Computed values

compound, space group, system, lab value, method, remark, result
Zr2AgB3, R-3m, compare: mixture, -, DFT (LDA), -, band gap calculated within the local density approximation 0.00 eV
YHfGe₂N₅, "P2₁/m, #11", -, -, DFT-r2SCAN, -, E_form -0.91 eV per atom
Li5PS4Cl2, Amm2, -, -, DFT-r2SCAN, -, mean atomic volume 18.6 Å³ per atom
B4 MgS, -, -, "MgS (niningerite, Fm-3m): formation enthalpy -348 kJ/mol (298.15 K)", r²SCAN+rVV10, -, E_form -1.65 eV per atom
ScAg2Sn, P4/nmm, -, -, DFT-r2SCAN, -, calculated density 7.68 g cm⁻³; decomposition energy ΔE_d (compound minus competing phases) 24 meV atom⁻¹; cohesive energy E_c 3.61 eV per atom; N(E_F) 0.31 per eV per atom
In2NbO5, Pc, -, -, DFT-r2SCAN, -, calculated density 5.89 g cm⁻³; decomposition energy ΔE_d (compound minus competing phases) 69 meV atom⁻¹; cohesive energy E_c 5.38 eV per atom
Cr₂Se₂IBr (121), "Imm2, #44", -, -, r²SCAN+rVV10, may be polar, surface energy per unit area 0.50 J/m^2
Cu₃MnCr₄O₁₂, "Im3̄, #204", -, -, DFT-r2SCAN, -, bulk modulus B_0 225 GPa
AgZrO₃, "Im3̄, #204", -, -, DFT-r2SCAN, -, theoretical E_gap 0.00 eV
ScGeNbO6, P-1, -, -, DFT-r2SCAN, -, E_form -2.81 eV per atom
ScTa₃N₆, "Pmc2₁, #26", -, -, DFT-r2SCAN, -, calculated density 10.96 g cm⁻³; decomposition energy ΔE_d (compound minus competing phases) 151 meV atom⁻¹; cohesive energy E_c 6.97 eV per atom; N(E_F) 0.07 per eV per atom
Cr₃GaC, "Pm3̄m, #221", -, -, DFT-r2SCAN, -, magnetic moment per atom 1.48 Bohr magnetons per atom